DFT results

Within RPBE at r²SCAN's lattice, a nearest-neighbor P_In–Cd_In pair in indium(III) phosphide (InP) (charge -1, C1 symmetry, local vibrational mode: the 2nd highest of 10) is found to have a harmonic vibrational frequency (64-site supercell, single k-point) of 391 cm-1.

γ-InSe (R3m) doped with As on 6.25% of the Se sites (1.1×10²¹ cm⁻³) (bulk layered material, dopants in the neutral charge state, periodically repeated, on the site beside 3 In below the midplane of its layer (along z), pristine-host r2SCAN+rVV10 cell, 3m point symmetry, without SOC) was studied in HSE06 on r²SCAN+rVV10 geometries (remark: not checked against measurements; another form is close in energy, and other methods may prefer it), where its number of mobile holes per impurity atom equals 1.

The Cu_Ru + H_i defect complex in ruthenium metal (Ru) [P63/mmc, no. 194] (supercell of 96 sites, pair distance 4.27 Å, 1 shared host neighbour, H with 6 neighbouring Ru) was studied in PBEsol on rescaled r²SCAN geometries (remark: not checked against measurements), where its binding energy Eb (positive values indicate an attractive interaction) equals -0.006 eV.

the in-layer W interstitial in free-standing WSi2N4 monolayer was studied in r²SCAN+rVV10 (remark: the same atoms are lower as another defect; not checked against measurements), where its zero-charge defect formation energy, bcc tungsten metal reservoir equals 10.46 eV.